Calculated properties

| Formula | Space group | Case | Theory | Remark | Result |
|---|---|---|---|---|---|
| GaInO<sub>4</sub>Zn | P2/m, monoclinic | Cr on the Ga site, cation-ordered structure, lowest-energy configuration for each charge state | HSE06 hybrid DFT | the supercell may bias an open shell's anisotropy; not checked against measurements | shift of the defect formation energy on -1.5% hydrostatic volume change, q = +2, Fermi level pinned at the valence band maximum 74 meV; shift of the defect formation energy on +1.5% hydrostatic volume change, q = +2, Fermi level pinned at the valence band maximum -75 meV; ΔE<sub>form</sub> (-2% biaxial strain, (001) plane, q = +2, E<sub>F</sub> at VBM) -184 meV; ΔE<sub>form</sub> (+2% biaxial strain, (001) plane, q = +2, E<sub>F</sub> at VBM) 154 meV; formation energy relative to the unstrained crystal at -1% strain under [100] uniaxial stress, charge +2, Fermi energy at the valence band edge 0 meV; formation energy relative to the unstrained crystal at +1% strain under [100] uniaxial stress, charge +2, Fermi energy at the valence band edge -3 meV |
| Al_5 adsorbed on F-covered α-cristobalite SiO<sub>2</sub>(101) (4.9 F/nm²) | - | without surface reaction | DFT (PBEsol) | the same calculation in r2SCAN+rVV10 missed its lab check; rests on an intact structure that is metastable against reacting with the surface; the flat form isn't level | energy of the heaped or upright form less the flat-lying form 0.01 eV |
| the reaction cyclo[C(CCH)CHCHCHCH]* → cyclo[C(C)CHCHCHCH]* + CH* on Mo(110) | - | - | r²SCAN+rVV10//rev-vdW-DF2 | not checked against measurements | energy change of the surface reaction, each species adsorbed on its own -0.12 eV |
| N-intercalated hcp Ru(0001) / hcp Ru(0001) junction at 12.3 N atoms per nm² | - | written bottom/top, parallel close-packed rows | DFT (PBEsol) | the same calculation in r2SCAN missed its lab check; an idealized interface | lowest work of separation over all cuts 2.62 J/m^2 |
| monoclinic HfO<sub>2</sub> | P2<sub>1</sub>/c, monoclinic | Co hopping between interstitial positions, path: the lowest for long-range travel within one plane, charge 0 | DFT (PBEsol) | a rival form or path lies close; the supercell may bias an open shell's anisotropy; not checked against measurements | slope of migration energy vs. tensile biaxial strain in the (001) plane -106 meV/%; strain sensitivity of the diffusion (migration) barrier, ∂E<sub>m</sub>/∂ε, uniaxial stress along [100], tension positive -34 meV/% |
| individual chromium atom adsorbed on Si(111) whose outermost atoms are each terminated by one hydrogen atom | - | - | transition-state theory on r²SCAN+rVV10 | this method missed its lab check on barriers; may depend on the cell and k-mesh | per-path rate constant for hopping in the lowest-barrier direction at 25 °C 1.3e+09 s⁻¹; per-path rate constant for hopping in the lowest-barrier direction at 100 °C 5.9e+09 s⁻¹; per-path rate constant for hopping in the lowest-barrier direction at 250 °C 3.2e+10 s⁻¹; per-path rate constant for hopping in the lowest-barrier direction at 400 °C 8e+10 s⁻¹ |
| β-Si<sub>3</sub>N<sub>4</sub>(0001) with 6.0 × 10¹⁴ cm⁻² OH and 6.0 × 10¹⁴ cm⁻² NH | - | reaction O-H* + Ru(EtCp)(NC4H4) → O-Ru(EtCp)* + pyrrole (Ru(EtCp)(NC4H4) = (ethylcyclopentadienyl)(pyrrolyl)ruthenium), 1.50 nm² slab cell, gas phase at 10 Pa | transition-state theory on ωB97M-V//r²SCAN+rVV10 | not checked against measurements; the slab has a lower form | k<sub>B</sub> T² d ln k<sub>des</sub>/dT for the gaseous product at 250 °C 1.04 eV; log10 k in s⁻¹ for the product desorption step at 250 °C 7.7 |